According to r2SCAN, the Σ41 (443)[1-10] symmetric tilt grain boundary in bcc W has a min. W-W interatomic distance, d_min of 2.41 Å.